DFT results

Al2NP (space group P3m1) by DFT-PBEsol -> formation energy -0.68 eV per atom
CoNiAl2 (space group Pmc21) by PET-OMat-S (machine-learned potential) -> lowest optical phonon at the zone centre (negative if imaginary) 73.71 cm⁻¹
GeSi2C2Sn (space group P3m1), neutral Si monovacancy (4-fold site), 24-atom cell by optB88-vdW -> density of states within about 0.4 eV of the Fermi level 0.207 states/eV per atom
Y-Ag compound YAg2 (space group I4/mmm), (100)-oriented surface, 5.4 Å film by DFT (LDA) -> mean distance to the nearest neighbour 2.907 Å, distance between the film's outermost nuclei 3.584 Å, shortest distance between two atoms 2.892 Å
Fe2AsI (space group P-6m2) by DFT-PBEsol -> formation energy 0.17 eV per atom
KNaSbNbO6 (space group F-43m) by DFT-PBE -> calculated band gap 2.24 eV
In2AlSb3 (space group I-4m2), (100) surface, 6.9 Å film by DFT-PBE -> surface energy 0.43 J/m²
Ru-Fe compound RuFe, (110) thin film, about 8 Å thick by DFT (LDA) -> magnetic moment 1.32 μB per atom
LiBC (space group P63/mmc), (11-20)-oriented surface, 4.1 Å film by PBE0@PBE -> electron affinity 2.79 eV
SnO2 (space group P3221), (0001) surface, 6.4 Å film by DFT-PBE -> mean distance to the nearest neighbour 2.000 Å, distance between the film's outermost nuclei 2.993 Å, shortest distance between two atoms 1.948 Å
Mg2SnSiN4 (space group I-4), neutral Mg-on-Sn antisite, 32-atom cell, from the pure elements by SevenNet-l3i5 (machine-learned potential) -> formation energy 1.60 eV
Ge5SiN8 (space group I-4) by PET-MAD-S 1.6 (machine-learned potential) -> bulk modulus 220 GPa
SrS2 (space group I4/mcm), Br substituting for S, 1 in 16 by DFT-PBEsol -> substitution energy 0.32 eV
WMoSi4 (tungsten molybdenum silicide) (space group P4/mmm), (110)-oriented surface, 4.5 Å film by optB88-vdW (remark: doubtful: it includes the strain energy of another functional's geometry) -> surface energy 2.23 J/m²
tetragonal WSi2, (110)-oriented surface, 13.6 Å film by DFT-PBE -> work function 4.31 eV; vs experiment: WSi2 (I4/mmm): work function = 4.62 eV
BeZn2S3 (beryllium zinc sulfide) (space group P3m1), neutral Zn monovacancy (site 1 of 2), 24-atom cell, from the pure elements by DFT (LDA) -> formation energy 3.81 eV